DFT results

* MoF6 on hydroxylated wz-ZnO(10-10) (3.0 terminal OH, 3.0 bridging OH, 3.0 H2O per nm²), non-dissociative adsorption, θ = 0.75 nm⁻²: r2SCAN+rVV10 (remark: at best metastable, as a reacted form is lower in r2SCAN+rVV10; a bond of the surface opens) shortest F_ads–Zn_surf bond distance 2.13 Å, shortest Mo_ads–O_surf bond distance 1.75 Å, length of the shortest O-H···F H-bond, measured from the surface H atom to the acceptor 1.54 Å, largest Mo-F bond length change upon adsorption 0.308 Å